| compound | space group | functional | density ρ [g cm⁻³] | energy relative to the most stable decomposition products [meV per atom] | cohesive energy Ec [eV atom⁻¹] | Fermi-level density of states [per eV per atom] | measured |
|---|---|---|---|---|---|---|---|
| Sn4P3 | R-3m | DFT-r2SCAN | 5.78 | 35 | 3.32 | 0.24 | density = 5.87 g/cm³ (As3Sn4 type, X-ray diffraction) |